According to PBEsol, NbTi3Ge4 (Pmmm) has a ΔEf of -0.49 eV per atom.
In experiments on V2C (phase not stated), the formation enthalpy is -146 kJ/mol (298 K). According to PET-OMat-S (machine-learned potential), V2C (divanadium carbide) (Fd-3m) has a ΔEf of -0.44 eV per atom.
According to LDA, CaSrHf2O6 (P4/mmm) (remark: doubtful: it includes the strain energy of another functional's geometry) has a ΔEf of -3.79 eV per atom.
At the PET-MAD-S 1.6 (machine-learned potential) level, Sc5InN6 (C2/m) shows a ΔEf of -1.84 eV per atom.
According to PBEsol, ScY2AlO6 (R3) has a ΔEf of -3.42 eV per atom.
According to optB88-vdW, ordered Mg0.25Zn0.75Te (P3m1) has a ΔEf of -0.57 eV per atom.
At the PBEsol level, RbLaTiO4 (I4mm) shows a ΔEf of -2.97 eV per atom.
At the SevenNet-0 (machine-learned potential) level, In3Ag5O4 (Pm) shows a ΔEf of -0.45 eV per atom.
At the LDA level, BiOF (bismuth oxide fluoride) (R-3m) shows a ΔEf of -1.86 eV per atom.
According to PBE, LaYB4C4 (P4/m) has a ΔEf of -0.45 eV per atom.
At the r2SCAN level, Mg3ZrHf2O9 (P4/mmm) (remark: doubtful: it includes the strain energy of another functional's geometry) shows a ΔEf of -2.77 eV per atom.
At the PBE level, NaFe3AlSi (Immm) shows a ΔEf of 0.02 eV per atom.
According to PBEsol, 2H-Si0.5Ge0.5 has a ΔEf of 0.04 eV per atom.
According to PBE, Sc2Ru3Cu3C2 (Pmmm) has a ΔEf of -0.08 eV per atom.
According to PBE, Y2ScInN4 (P2/m) (remark: doubtful: it includes the strain energy of another functional's geometry) has a ΔEf of -1.21 eV per atom.
As measured, TiO2 (rutile, P42/mnm) has a formation enthalpy of -942 kJ/mol (298 K). At the SCAN level, TiO2 (titania) (P4_2/nmc) shows a ΔEf of -3.27 eV per atom.
At the LAK level, AgCuAl2 (Pmm2) (remark: doubtful: it includes the strain energy of another functional's geometry) shows a ΔEf of 0.02 eV per atom.
At the PET-MAD-S 1.6 (machine-learned potential) level, AlB2P3 (Cmcm) (remark: doubtful: it includes the strain energy of another functional's geometry) shows a ΔEf of 0.05 eV per atom.
At the PBEsol level, IrMo2Al (P4/mmm) shows a ΔEf of -0.21 eV per atom.
At the PBE level, AlGaZnO4 (R3m) shows a ΔEf of -2.02 eV per atom.
According to PET-OMat-S (machine-learned potential), CrCo3 (R-3m) has a ΔEf of 0.10 eV per atom.
According to revTPSS, Ga3PAsSb (P3m1) (remark: doubtful: it includes the strain energy of another functional's geometry) has a ΔEf of -0.21 eV per atom.
At the PBE level, GaInSiGeO7 (P1) shows a ΔEf of -1.93 eV per atom.
At the PBE level, Na2Sr6BiSbO12 (R-3) shows a ΔEf of -2.22 eV per atom.
At the PBE level, Zn3CdSnSiO8 (R3m) (remark: doubtful: it includes the strain energy of another functional's geometry) shows a ΔEf of -1.53 eV per atom.
At the PBE level, Sr2ZrRuO6 (I4/m) shows a ΔEf of -2.55 eV per atom.
According to r2SCAN, CSn3O8 (R3m) (remark: doubtful: it includes the strain energy of another functional's geometry) has a ΔEf of -1.03 eV per atom.
According to PBE+U, Eu3PdNiAg (P2_1/m) has a ΔEf of -0.31 eV per atom.
At the PBEsol level, CrB-type ThPt shows a ΔEf of -1.15 eV per atom.
At the vdW-DF-C09 level, GeSb2Se4 (I-4m2) shows a ΔEf of -0.18 eV per atom.
At the r2SCAN level, Ca6BiSiN2 (Fm-3m) shows a ΔEf of -0.98 eV per atom.
According to MACE-MPA-0+D3(BJ) (machine-learned potential), YSc2N3 (C2/m) has a ΔEf of -1.99 eV per atom.